half-Heusler LiAuSb: calculated and measured properties

Lattice constant a. Measurements give 6.328 Å (ordered ternary Zintl phase, fcc). Calculations give 6.261 Å with LDA and 6.37 Å with r²SCAN.